Calculated properties

Q: What does r²SCAN+rVV10 on rev-vdW-DF2 geometries give for an ordered monolayer of the alcohol C8H18O (R-OH → RO* + ½ H2, R = octyl) on Co(0001) (clean surface) (2-molecule cell, 5.44 molecules/nm²) (remark: not checked against measurements; uncertain by about 0.2 μB)?
A: The adsorption-induced change in the spin magnetic moment of the ferromagnetic slab is 0.3 μB per molecule.